Task: estimate the PBEsol ΔSCF on r2SCAN+rVV10 geometries result for a surface Cu atom (bonded to 2 H and O, and to B of the adsorbate; 0.5 Å below the adsorbate-free surface's top heavy atom) beside reacted B2H6 (rearranged) on clean (111)-oriented Cu$_2$O surface (coverage 0.81 per nm²) (remark: its lab check passed, but had no case like this; another termination may be more stable; the surface is metastable, as it has a lower form; includes a rearrangement of the slab; other products may be lower; less sure for a transition metal in a compound).
Answer: core-level Cu 2p3/2 binding-energy shift (relative to the substrate's own line) 0.50 eV